We ran ωB97M-V//r2SCAN+rVV10 on the reaction O-H* + Mn(EtCp)2 → O-Mn(EtCp)* + EtCpH (first ligand exchange) on hydroxylated α-cristobalite SiO2(101) with 4.9 single silanols per nm² (surface cell area 1.63 nm²) (remark: not checked against measurements) and found that its energy of desorption of the gaseous product is 1.21 eV. We ran B3LYP-D4/C-PCM on the Si-O bond-breaking step in wet etching of Ti silicate by aqueous HF plus H3O⁺ (cluster model Si(OH)3-OTi(OH)3) (associative mechanism, 3 additional explicit waters, preformed etchant complex at 1 mol/L) (remark: this method missed its lab check; the metal has fewer neighbors than in many solids, so may react far more easily than its film; the metal may hold too few waters; forms with a further bridge, which can be much lower, were left out) and found that its Gibbs free energy increase at 25 °C between the two points that define the ωB97M-V barrier is 33.2 kJ/mol.